DFT results

InN [F-43m], Ge substituting for In, 1 in 16 by PBEsol+D3(BJ) (remark: doubtful: it includes the strain energy of another functional's geometry) → energy of substitution -0.41 eV
Ga3PAs2(11-20) [#156], 7.9-Å-thick slab by PBEsol → E_vac − E_VBM 5.08 eV
half-Heusler BiPtLu [#216], neutral Bi_Pt, supercell size: 24 atoms by LDA (remark: doubtful) → density of states within about 0.4 eV of the Fermi energy 0.386 states/eV per atom
ordered MoSe0.25S0.75Te, two-dimensional structure by PBE+SOC (remark: doubtful) → E_vac − E_CBM 3.45 eV